First-principles data

MnAl5 (P-62m)
functional: PET-OMat-S (machine-learned potential)
formation energy from the elements: -0.1 eV per atom

B₃As₂Sb (P3m1, no. 156)
functional: DFT (PBEsol)
stiffness matrix element C33: 303.9 GPa
stiffness matrix element C44: 97.66 GPa
Voigt-Reuss-Hill Poisson ratio ν_VRH: 0.166
Vickers hardness HV from an empirical formula: 16.25 GPa
polycrystalline longitudinal elastic wave velocity vl: 6.939 km s⁻¹
transverse wave speed cT in a polycrystalline solid: 4.389 km s⁻¹

Sc6Ga2C (Fm-3m)
functional: r2SCAN meta-GGA
formation energy from the elements: -0.6 eV per atom

RbMgBi (P4/nmm, no. 129), -2.25% equibiaxial strain in (110), other strain components zero
functional: HSE06 hybrid DFT
remark: without LO-TO splitting
highest optical phonon frequency at Γ: 252 cm^-1

AgRu7 (P4/mmm), on the lattice of AgCu7
functional: GFN1-xTB (tight binding)
remark: without LO-TO splitting
highest optical phonon frequency at Γ: 224 cm^-1

CrB-type niobium monoboride, shear strain of +3% between the [001] and [010] directions
functional: r2SCAN meta-GGA
average DOS within approximately ±0.2 eV of the Fermi level: 0.227 states/eV per atom
avg. Fermi velocity vF: 6.160 10⁵ m/s
ΔE vs. the undeformed cell: 6.446 meV/atom
shear stress component: 5.986 GPa

cesium hexafluoroosmate(V) (R-3m, no. 166)
functional: WC
remark: without LO-TO splitting
highest optical phonon frequency at Γ: 666 cm^-1

trinickel aluminide (Fm-3m, no. 225)
functional: DFT (PBEsol)
remark: without LO-TO splitting
highest optical phonon frequency at Γ: 333 cm^-1

NbRuCuAl (F-43m, no. 216)
functional: DFT-LDA
average volume per atom: 14 Å3/atom

Mn₆N (P-31m, no. 162), (0001) biaxial strain, ε = -0.8%
functional: r2SCAN meta-GGA
minimum optical phonon frequency ω_min at the Γ point (imaginary modes negative): 182.6 cm^-1

Pt₃S₄Te₂ (C2/m, no. 12)
functional: rev-vdW-DF2
formation energy from the elements: -0.4 eV per atom

orthorhombic magnesium silicon nitride, -1.2% [100] uniaxial strain
functional: HSE06+BSE
n(589 nm) with excitonic effects: 2.144

BaLaZr₂O₆ (P4/mmm, no. 123)
functional: MACE-MPA-0 (machine-learned potential)
GH: 66.99 GPa
E_VRH: 176.0 GPa
stiffness matrix element C11: 285.3 GPa
stiffness matrix element C12: 94.64 GPa
stiffness matrix element C13: 92.06 GPa
stiffness matrix element C33: 289.9 GPa

Cu₂CdGeTe₄ (I-42m, no. 121), +0.8% [001] uniaxial strain
functional: r2SCAN meta-GGA
minimum optical phonon frequency ω_min at the Γ point (imaginary modes negative): 44.29 cm^-1

HfSn₂ (I4/mmm, no. 139)
functional: DFT (PBEsol)
average volume per atom: 22 Å3/atom

Mg4ZnS3Se2 (R3m)
functional: r2SCAN+SOC
average volume per atom: 23 Å3/atom

CuAu₃Ag₈ (C2/m, no. 12)
functional: DFT (PBEsol)
formation energy from the elements: 0.0 eV per atom

Nb3Ir (Pm-3n), +1% biaxial strain in the (001) plane, other dimensions held
functional: AM05
average DOS within approximately ±0.2 eV of the Fermi level: 0.669 states/eV per atom
ΔE vs. the undeformed cell: 5.878 meV/atom
⟨σ∥⟩ (tension positive): 5.679 GPa

Zn₂SbTe (Amm2, no. 38)
functional: r2SCAN meta-GGA
formation energy from the elements: -0.1 eV per atom

Sn₂GeSi₉ (P3m1, no. 156), +1.2% [0001] uniaxial strain
functional: LAK
calculated energy gap: 0.0 eV

In₃AlAs₄ (P3m1, no. 156)
functional: r2SCAN meta-GGA
remark: without LO-TO splitting
highest optical phonon frequency at Γ: 353 cm^-1

BaLaZn₂Si₂ (P-3m1, no. 164)
functional: HSE06 hybrid DFT
calculated energy gap: 0.0 eV

Al2In2PAsSb2 (Fmm2)
functional: MACE-MPA-0 (machine-learned potential)
GH: 24.30 GPa
E_VRH: 63.67 GPa
maximum zone-centre vibrational frequency of the computational cell: 360.6 cm^-1
formation energy referenced to the I-42m phases of In₄PAsSb₂ and Al₄PAsSb₂: 4.320 meV/atom
Voigt-Reuss-Hill Poisson ratio ν_VRH: 0.310
Vickers hardness HV from an empirical formula: 3.670 GPa

Ge₄SnSSe₄ (R3m, no. 160)
functional: DFT (PBEsol)
formation energy from the elements: -0.3 eV per atom

Ti₂Rh (I4/mmm, no. 139), (100) biaxial strain, ε = +1%
functional: SCAN+rVV10
average DOS within approximately ±0.2 eV of the Fermi level: 0.432 states/eV per atom
avg. Fermi velocity vF: 4.262 10⁵ m/s
ΔE vs. the undeformed cell: 3.591 meV/atom
⟨σ∥⟩ (tension positive): 3.484 GPa

V₂Ru₃Zn (P4/mmm, no. 123)
functional: HSE06 hybrid DFT
compression modulus: 243 GPa

wurtzite-derived Mg₂PN₃, under uniaxial strain of +1% in the [001] direction, other dimensions fixed
functional: DFT (PBEsol)
minimum optical phonon frequency ω_min at the Γ point (imaginary modes negative): 226.4 cm^-1
average electronic part of the relative permittivity: 4.309
orientationally averaged refractive index in the long-wavelength limit: 2.076

Hg₂Zn₃S₂Te₃ (R3m, no. 160), (10-10) biaxial strain, ε = +1%
functional: N12-SX
calculated energy gap: 0.0 eV

GeSi₄C₅ (I-4m2, no. 119)
functional: PET-MAD-S 1.6+D3(BJ) (machine-learned potential)
compression modulus: 206 GPa

CuIn2SbSe2 (I-4m2)
functional: PET-OMat-S+D3(BJ) (machine-learned potential)
compression modulus: 51 GPa

Sr₂CuO₄ (I4/mmm, no. 139), at 16 GPa
functional: r2SCAN+D3(BJ)
average DOS within approximately ±0.2 eV of the Fermi level: 0.161 states/eV per atom

In5GaAs2Sb4 (C2)
functional: HSE06 hybrid DFT
formation energy from the elements: -0.3 eV per atom